Crystal, Symmetry, System, Theory, Remark, Result
Pb3Th, -, "(111) thin film, approximately 11 Å thick, with In on the outermost Pb sites", DFT-r2SCAN, doubtful, work function φ 3.7 eV
Mg3PtPd, Cmcm, -, DFT-HSE06, -, theoretical band gap 0.0 eV
CdPd2Ce2, P4/mbm, "(100) surface, slab thickness = 7.7 Å", DFT-PBEsol, -, work function φ 2.9 eV
tin selenide, P2_1/m, "two-dimensional structure, 4-layer slab", DFT (LDA), "doubtful: the cells may differ in a second way, such as a distortion that only some of them made, so their differences needn't come from the stated change", cleavage energy Ecl 0.4 J/m²